DFT results

Compound, Symmetry, Case, Theory, Remark, Result
K₆HgTe₄, P6₃mc, -, PBE+D3(BJ), -, hole mass (harmonic mean over directions) 0.763 m_e
BaMgTe₂O₇, Ama2, uniaxially strained by -3% along [100], GGA-PBEsol, doubtful, hole mass (harmonic mean over directions) 1.442 m_e
GaAlO₃, Cm, -, GGA-PBEsol, -, hole mass (harmonic mean over directions) 3.823 m_e
Sc₂InGaO₆, P3̄m1, -, PW91, -, hole mass (harmonic mean over directions) 0.697 m_e
Li₄Ti₂SnSiO₁₀, P4̄m2, -, GGA-PBEsol, -, hole mass (harmonic mean over directions) 1.570 m_e
SnGeO2, Pmc21, -, rev-vdW-DF2, -, hole mass (harmonic mean over directions) 0.576 m_e
SnGeSi₄O₁₂, C2, -, RPBE, -, hole mass (harmonic mean over directions) 3.617 m_e
BaCdOSe, Pm, lattice parameters set to BaHgOSe values, GGA-PBE, -, hole mass (harmonic mean over directions) 0.489 m_e
hafnium tetrachloride, P2/c, "uniaxial strain ∥ [001]: -3%, transverse dimensions constant", optB88-vdW, doubtful, hole mass (harmonic mean over directions) 2.413 m_e
Cd₄SSe₃, Cm, uniaxially strained by +1% along [010], GGA-PBEsol, -, "hole mass (harmonic mean over directions) 0.191 m_e; energy relative to the unstrained cell 0.336 meV/atom; uniaxial stress, positive in tension 0.443 GPa"
Ga₅AlP₆, Cm, -, GGA-PBE, -, hole mass (harmonic mean over directions) 0.273 m_e
Pb3ZrTi2O9, P4mm, -1% uniaxial strain along [001], PW91, -, hole mass (harmonic mean over directions) 0.495 m_e